At the HSE06 hybrid DFT level, In8P7As (space group F-43m) shows a calculated band gap of 1.22 eV.